Calculated properties

[WC] ZnSe [P63/mmc]: near-Fermi-level density of states (DOS, window half-width ≈ 0.2 eV) = 0.102 states/eV per atom